Within r2SCAN+rVV10, RhIrTe4 (space group P2/m) is found to have a reflectance (450 nm) of 53 %, a reflectance (550 nm) of 51 %, a reflectance (633 nm) of 50 % and a reflectance (650 nm) of 50 %.
Within r2SCAN meta-GGA, Ba6AgZn5 (space group Cmmm) is found to have a reflectance (450 nm) of 60 %, a reflectance (550 nm) of 53 %, a reflectance (633 nm) of 44 % and a reflectance (650 nm) of 45 %.